First-principles data

compound; space group; theory; remark; ΔH_mix relative to ScRu (Pm-3m) and TiRu (Pm-3m) [meV/atom]
Sc2TiRu3; P-3m1; PBE; doubtful: it includes the strain energy of another functional's geometry; 1.259